Compound, Symmetry, Method, Remark, Magnetization M [μ_B/atom]
tolbachite (CuCl2), C2/m, optB88-vdW, in its own antiferromagnetic order, 0.00